## Zn-substituted AlP (F-43m, Al-site dopant fraction 6.25%, dopant concentration 1.5×10²¹ cm⁻³), ordered neutral dopants, r2SCAN lattice parameters of the pristine host, site symmetry -43m
r2SCAN results
remark: not checked against measurements
⟨dNN⟩ around Zn: 2.374 Å
off-site displacement of the zinc atom: 0.00 Å
average distance from the original host atom to its nearest neighbors before substitution: 2.372 Å